Computed values

1. 2H-phase MoS₂ (P63/mmc) with 2.08% Se-for-S substitution (dopant concentration 7.7×10²⁰ cm⁻³), bulk layered crystal, periodic array of neutral dopants, at the undoped r2SCAN+rVV10 lattice, no spin-orbit coupling: r2SCAN on r2SCAN+rVV10 geometries (remark: not checked against measurements) ΔE_V on doping (host-core aligned) -0.001 eV, unfolded spectral weight of the valence band maximum 100 %, Se character at the top of the valence band 0.5 %, doping-induced conduction band edge shift (aligned at the host cores) -0.010 eV, Bloch spectral weight of the CB edge 99 %, Se-projected weight of the conduction-band edge 1.1 %
2. N-substituted ZnTe (F-43m, Te-site dopant fraction 6.25%, dopant concentration 1.1×10²¹ cm⁻³), periodic array of neutral dopants, at the undoped r2SCAN+rVV10 lattice, no spin-orbit coupling: TASK on r2SCAN geometries (remark: not checked against measurements) ΔE_V on doping (host-core aligned) -0.029 eV, unfolded spectral weight of the valence band maximum 89 %, N character at the top of the valence band 2.7 %, doping-induced conduction band edge shift (aligned at the host cores) -0.659 eV, Bloch spectral weight of the CB edge 71 %, N-projected weight of the conduction-band edge 7.0 %